Calculated properties

ωB97X-D3(BJ) run on gaseous Ni(CO)2(NCMe), name: (acetonitrile)dicarbonylnickel finished: Hirshfeld charge of the nickel atom = -0.03 e, Hirshfeld charge per carbonyl ligand = -0.08 e, Hirshfeld charge on the acetonitrile ligand = 0.19 e
ωB97X-D3(BJ) run on gaseous NiCl(OH)⁺, quartet, cation of: chloro(hydroxo)nickel finished: Hirshfeld charge of the nickel atom = 0.71 e, Hirshfeld charge of the chlorine atom = 0.20 e, Hirshfeld (stockholder) charge of coordinated OH = 0.09 e, spin population (Hirshfeld) of the nickel atom = 1.77, spin population (Hirshfeld) of the chlorine atom = 0.65, OH ligand Hirshfeld spin population = 0.58
ωB97X-D3(BJ) run on gaseous Ni(N2), name: (dinitrogen)nickel finished: Hirshfeld charge of the nickel atom = 0.04 e, Hirshfeld charge on the dinitrogen ligand = -0.04 e
ωB97X-D3(BJ) run on gaseous Ni(OH)2⁻, doublet, anion of: dihydroxonickel finished: Hirshfeld charge of the nickel atom = -0.14 e, Hirshfeld q(OH) per ligand = -0.43 e, spin population (Hirshfeld) of the nickel atom = 0.92, Hirshfeld spin population on each OH ligand = 0.04
ωB97X-D3(BJ) run on gaseous NiHF⁺, doublet, rearranged, cation of: fluorohydridonickel finished: Hirshfeld charge of the nickel atom = 0.75 e, Hirshfeld charge of the hydrogen atom = 0.30 e, Hirshfeld charge of the fluorine atom = -0.05 e, spin population (Hirshfeld) of the nickel atom = 0.99, spin population (Hirshfeld) of the hydrogen atom = 0.00, spin population (Hirshfeld) of the fluorine atom = 0.01
ωB97X-D3(BJ) run on gaseous NiCl2(thf)⁻, doublet, anion of: dichloro(tetrahydrofuran)nickel finished: Hirshfeld charge of the nickel atom = -0.04 e, Hirshfeld charge on each Cl atom = -0.47 e, Hirshfeld charge on the tetrahydrofuran ligand = -0.03 e, spin population (Hirshfeld) of the nickel atom = 0.96, Hirshfeld spin population on each Cl atom = 0.01, Hirshfeld spin population on the tetrahydrofuran ligand = 0.02